DFT results

dibarium nitride (space group R3̄m, rhombohedral), (112̄0) slab, d_slab = 9.8 Å; r2SCAN; average distance from each atom to its closest neighbor: 2.534 angstrom; film thickness (nucleus to nucleus): 8.324 angstrom; shortest nearest-neighbor distance: 2.456 angstrom
InAl2P2As (space group Imm2), (100) surface, 6.0 Å film; PBE; ionization potential: 5.5 eV
Bi2Sb4Se6Te3 (space group C2/m); PET-MAD-S 1.6+D3(BJ) (machine-learned potential); compression modulus: 36 GPa
BiNa₆Sb (space group P6̄m2, hexagonal), (112̄0) slab, d_slab = 5.4 Å; PET-MAD-S 1.6+D3(BJ) (machine-learned potential); surface energy γ: 0.4 J/m2
face-centered cubic cadmium metal, (001) slab, d_slab = 6.8 Å; SevenNet-0 (machine-learned potential); surface energy γ: 0.4 J/m2 [experiment: Cd (phase not stated): mean surface energy = 0.67 J/m² (573 K)]
GeHfO₈Ti₂ (space group C222, orthorhombic); PBEsol; average volume per atom: 12 Å³/atom
Ge4STe3 (space group Cm), neutral S vacancy, 32-atom cell; LDA; theoretical energy gap between occupied and unoccupied states: 0.000 eV
YIrCoSi2 (space group I-4m2); PBE; lattice parameter along the a axis: 3.974 angstrom; unit cell dimension c: 9.952 angstrom; ρ: 8.372 g/cc; average distance from each atom to its closest neighbor: 2.496 angstrom; shortest nearest-neighbor distance: 2.353 angstrom
AlB₅O (space group C2/m, monoclinic); SCAN (remark: doubtful: it includes the strain energy of another functional's geometry); formation energy referenced to the R3̄m phases of B₆O and Al₆O: 156.6 meV per atom
aluminium (space group Fm3̄m, cubic), (001) slab, d_slab = 18.1 Å; r2SCAN+D3(BJ); work function φ: 4.3 eV [experiment: work function = 4.41 eV (fcc, (001) face)]
ordered Mg₀.₅Zn₀.₅O (space group P4/mmm, tetragonal); PBEsol; average volume per atom: 10 Å³/atom
OS₅Y₄ (space group P2₁2₁2, orthorhombic); PBEsol; formation energy per atom: -2.3 eV per atom
fcc nickel, (111) slab, d_slab = 8.1 Å; r2SCAN; work function φ: 4.9 eV [experiment: work function = 5.35 eV (fcc, single crystal, (111) face, photoemission)]
HfO₁₄SnTi₂Y₄ (space group C2/m, monoclinic); MACE-MPA-0 (machine-learned potential); Voigt–Reuss–Hill shear modulus: 98.60 GPa; E_VRH: 252.2 GPa; highest Γ-point phonon frequency of the simulation cell: 755.0 cm^-1; formation energy referenced to the R3̄m phases of Y₄Ti₃SnO₁₄ and Y₄Hf₃SnO₁₄: -0.077 meV per atom; Poisson's ratio (Hill): 0.279; longitudinal wave velocity of the polycrystalline aggregate: 7.433 km s⁻¹
HgPSe3 (space group C2/c), sheet, 1 layer; PBE+D3(BJ); electron affinity: 4.4 eV
Ba₃HfO₉Ti₂ (space group Pmm2, orthorhombic), neutral Hf antisite on the Ba site (site 2 of 2), 30-atom supercell; r2SCAN; total spin moment ms of the cell: 2 μB; maximum site-projected spin moment: 0.308 μB